DFT results

* TiNb<sub>3</sub>S<sub>6</sub> (titanium niobium sulfide) in P6<sub>3</sub>22, No. 182, wavelength: 920, thickness: 10: r2SCAN spectral reflectance at 920 nm 40 %, quasi-static Q<sub>LSPR</sub> (−ε<sub>1</sub>/ε<sub>2</sub>) at 920 nm 0.00, CIELAB L* 70, a* (CIE 1976 L*a*b*) 2, CIE b* 6, C* (CIE L*C*h) 6